Simulation summary

| Compound | Space group | Method | Remark | Result |
|---|---|---|---|---|
| NiRhO4 | P2/m | r²SCAN | - | ρ 6.55 g/cm3; energy above the convex hull of competing phases 49 meV/atom; E_coh 4.45 eV per atom; D(E_F) 0.08 per eV per atom |
| Tl5Lu3Y2O10 | C2/m, monoclinic | HSE06+D3 | - | calculated minimum direct band gap 2.44 eV; ρ 9.59 g/cm3; energy above the convex hull of competing phases 41 meV/atom |
| Cs2TcBr6 | Fm-3m, cubic | r²SCAN+rVV10 | - | magnetic moment per atom 0.00 μB per atom |
| ordered Mg0.5Zn0.5Te0.5Se0.5 | Cc, monoclinic | HSEsol | - | calculated E_gap 2.69 eV |
| Mo3B2C | Cmmm, orthorhombic | r²SCAN | - | cell volume per atom 10.4 Å³/atom |
| Sr2Lu2S5 | Amm2 | r²SCAN+rVV10 | - | magnetic moment per atom 0.00 μB per atom |
| perovskite-type LuRh3B(111) surface | - | r²SCAN | - | surface energy per unit area 2.30 J/m2 |
| K2MgTiSe4 | Fddd | GGA-PBE | - | ρ 3.00 g/cm3; energy above the convex hull of competing phases 12 meV/atom; E_coh 3.62 eV per atom |
| HfFe4Co | F-43m, cubic | r²SCAN | - | ρ 9.66 g/cm3; E_coh 5.02 eV per atom; D(E_F) 0.794 per eV per atom |
| Er2Rh3SiH2 | Cm, monoclinic | r²SCAN | 4f moments left out | magnetic moment per atom 0.00 μB per atom |
| FeGaO2F2 | I41md, tetragonal | r²SCAN+U | - | E_form -2.21 eV per atom |
| Ni3Zn2Al | P4/mmm, tetragonal | GGA-PBE | - | magnetic moment per atom 0.00 μB per atom |
| BaCdPb | P63mc, hexagonal | r²SCAN | - | ρ 7.43 g/cm3; energy above the convex hull of competing phases -45 meV/atom; E_coh 2.59 eV per atom; D(E_F) 0.05 per eV per atom |
| Ni2Mn3O8 | C2/m, monoclinic | r²SCAN | - | highest magnetic moment on any atom 2.47 μB; saturation magnetic polarisation J_s 0.46 T; energetic preference for ferromagnetism over the lowest-lying alternative ordering -91 meV per magnetic atom |
| NiSi3P4 | C2, monoclinic | GGA-PBE | - | E_form -0.23 eV per atom |
| Hf3Rh2IrBi3 | P3m1, trigonal | GGA-PBE | - | ρ 12.94 g/cm3; energy above the convex hull of competing phases -10 meV/atom; E_coh 5.68 eV per atom; D(E_F) 0.009 per eV per atom |